the reaction H2* → 2 H* on Si-terminated TaSi2(10-12) precovered with 5.2 Cl per nm², 1.53 nm² cell / optB88-vdW//rev-vdW-DF2 (remark: the same calculation in rev-vdW-DF2 missed its lab check on clean surfaces' barriers) / forward barrier E_a,fwd, referenced to the adsorbed reactant: 0.33 eV / reverse activation barrier from the separately adsorbed products: 0.78 eV / E_a,app (from the gas-phase reactant): 0.24 eV